Task: estimate the SevenNet-0 (machine-learned potential) result for AgCu7 [P-6m2].
Answer: formation energy 0.25 eV/atom

Task: estimate the r²SCAN result for GaNbO4 [P1] (ordered, space group P1, 59% unlike pairs).
Answer: formation energy -2.52 eV/atom

Task: estimate the RPA@r2SCAN result for TiNi2Zn [P4/mmm].
Answer: formation energy -0.34 eV/atom

Task: estimate the r²SCAN result for Mg2OS [Pmmn].
Answer: formation energy -2.29 eV/atom

Task: estimate the PET-OMat-S (machine-learned potential) result for MgY2Ni4Sn3 [P-4m2].
Answer: formation energy -0.46 eV/atom

Q: What does vdW-DF2 give for Sn3Zn2SeTe4 [R3m] (remark: doubtful: it includes the strain energy of another functional's geometry)?
A: The formation energy is -0.14 eV/atom.

Q: What does PBEsol give for Mn2Pd4InP [R-3m]?
A: The formation energy is -0.28 eV/atom.

Task: estimate the PET-OMat-S (machine-learned potential) result for In3NAs2 [P3m1].
Answer: formation energy 0.05 eV/atom